First-principles data

[r2SCAN] monoclinic Y5TiP6 in C2/m, #12: per-atom electron population of the occupied Y(4d) states = 2.0, per-atom electron population of the occupied Ti(3d) states = 2.7, normalized first moment of the occupied Ti 3d projected density of states about E_F = -2.68 eV, per-atom electron population of the occupied P(3p) states = 4.0, normalized first moment of the occupied P 3p projected density of states about E_F = -2.84 eV